Simulation summary

| crystal | space group | system | functional | remark | result |
|---|---|---|---|---|---|
| Ba3Au2Zn2P4 (barium gold zinc phosphide) | P-3m1 | ε_biax = -2% in the (0001) plane | DFT-PBEsol | - | computed band gap 0.00 eV |
| Cr2CdC (chromium cadmium carbide) | Cm | two-up, one-down spin sequence | DFT-r2SCAN | doubtful | average volume per atom 13.0 Å3/atom |
| ZnAl2SnN4 (zinc aluminum tin nitride) | P1 | - | DFT-r2SCAN | - | formation enthalpy -0.78 eV/atom |
| C26H8Cl2F14N2O4 | P-1 | - | SevenNet-l3i5+D3(BJ) (machine-learned potential) | - | formation enthalpy -0.71 eV/atom |
| SrPb2SnTe4 (strontium lead tin telluride) | P4/mmm | - | HLE17 | - | electron band mass 0.24 m_0 |
| Cu2MoSe4 (copper molybdenum selenide) | C2 | - | rev-vdW-DF2 | doubtful: it relaxed to a cell whose proportions differ from the given one's by over 8% | energy relative to the I-42m ordering 87.47 meV per atom |
| ordered HfSe1.25S0.75 | Pm | ordered, space group Pm, 46% unlike pairs | rVV10 | - | computed E_g (direct) 0.587 eV |
| C2PbSeZr4 | P-6m2 | - | DFT-r2SCAN | - | average volume per atom 17.6 Å3/atom |
| Fe-Pd-Au compound FePd4Au | Pmmm | up-down-up-down spin configuration | DFT-PBEsol | - | avg. NN distance r_NN 2.670 angstrom |
| BeCd3STe3 | R3m | - | TPSS | doubtful | hole eff. mass (directional harmonic avg.) 0.382 m_0 |
| Co-Ni-Sn compound CoNi2Sn3 | P-3m1 | - | DFT-HSE06 | doubtful: it relaxed to a cell whose proportions differ from the given one's by over 8%; without LO-TO splitting | maximum zone-center phonon frequency (no LO-TO splitting) 187 1/cm |
| ordered Sn0.1Ge0.3Si0.6 | Imm2 | shear strain of +2.25% between the [001] and [010] directions | optPBE-vdW | - | energy difference ΔE with respect to the unstrained lattice 2.146 meV per atom; shear stress 1.336 GPa |
| La-Co-Sn compound La2CoSn | Pnma | - | MACE-MPA-0 (machine-learned potential) | - | VRH shear modulus G 18.16 GPa; VRH-averaged elastic modulus E 47.94 GPa; ν (Hill average) 0.320; polycrystalline P-wave velocity 3.185 km s⁻¹; transverse elastic wave velocity in the polycrystal 1.639 km s⁻¹; Θ_D (elastic) 180.0 K |
| Ir2Ni2GeSi | P4mm | - | MACE-MPA-0 (machine-learned potential) | - | bulk elastic modulus 222 GPa |
| O9PbSi4 | C2 | - | HISS | - | computed E_g (direct) 5.556 eV |
| CaMgSb (calcium magnesium antimonide) | I4/mmm | uniaxial strain ∥ [001]: -3%, transverse dimensions constant | DFT-r2SCAN | - | N(E) within ~0.2 eV of E_F 0.210 states/eV per atom; energy difference ΔE with respect to the unstrained lattice 8.197 meV per atom; uniaxial stress σ (positive in tension) -3.350 GPa |
| CuGa2Te4 (copper gallium telluride) | P-42m | - | DFT-HSE06 | - | computed band gap 0.00 eV |
| In6Al2O | Fm-3m | - | DFT-HSE06 | doubtful: it includes the strain energy of another functional's geometry | formation enthalpy 0.00 eV/atom |
| AsBTi2 | Cmcm | - | DFT-HSE06 | without LO-TO splitting | maximum zone-center phonon frequency (no LO-TO splitting) 595 1/cm |
| Pt3Tl7 | Im-3m | - | DFT-PBEsol | doubtful | N(E) within ~0.4 eV of E_F 0.326 states/eV per atom |
| ZnCd5Se3Te3 | Pm | - | DFT-HSE06 | - | formation enthalpy -0.65 eV/atom |
| V4InAlC2 (vanadium indium aluminum carbide) | P-6m2 | - | RPA@r2SCAN | - | formation enthalpy -0.47 eV/atom |
| V4TiC5 (vanadium titanium carbide) | R-3m | 3 GPa | AM05 | - | N(E) within ~0.2 eV of E_F 0.413 states/eV per atom |
| CaTaN2 | I41/amd | - | HSE12s | - | computed band gap 0.00 eV |